non-crystalline In–Ga–Zn oxide with [In]:[Ga]:[Zn] = 5:1:3, 11 O atoms (those within 4 Å of the defect) at an O vacancy (charge +2; the missing O was bonded to 3 In and 1 Zn; nearest metals Zn at 2.1 Å, In at 2.5 Å, In at 2.6 Å, In at 2.8 Å and Zn at 3.1 Å); r²SCAN (remark: not checked against measurements; a learned potential made the glass; includes a lasting rearrangement of the glass; without the cell's charged background, about 0.2 eV higher per unit of positive charge); initial-state contribution to the mean oxygen 1s binding-energy shift from the same atoms in the absence of the defect: -0.12 eV
c-In2O3, aluminum–nitrogen defect pair (AlIn–NO), charge +2, C1 symmetry, local vibrational mode: the 3rd highest of 3 found about its light atoms, in a phonon gap; r²SCAN; mode kinetic energy fraction on the defect Al: 0.16; mode kinetic energy fraction on the larger contributor of 2 nearby In atoms: 0.11; mode kinetic energy fraction on the defect N: 0.09; mode kinetic energy fraction on O at 1.85 Å from the defect's Al: 0.08; fraction of the mode's kinetic energy on a nearby In atom (smaller contribution of 2 such atoms): 0.07; mode kinetic energy fraction on O at 1.93 Å from the defect's Al: 0.04
O_i near the a-HfO2/a-InGa3Zn2O8 interface, d = 0.7 Å from interface 1 into a-HfO2, bonding: 1 O (q = +2), 2 Hf + 2 Zn (q = -2); HSE (remark: one site in one model; not converged with the cell's size; its depth differs with its charge; this method missed its lab check; includes rebonding); charge transition level above the a-InGa3Zn2O8 VBM for +2 → +1, at the fixed geometry of the initial charge state: 3.66 eV; E_rel (q: +2 → +1, after the vertical transition): 2.31 eV; mass-weighted distortion ΔQ (+2/+1): 12.0 amu^½ Å
h-BN, magnesium–nitrogen defect pair (MgB–NB), in the 0 charge state, C1 point group, lattice fixed at experiment; RPBE; minimum N-N bond distance at the defect site: 1.327 angstrom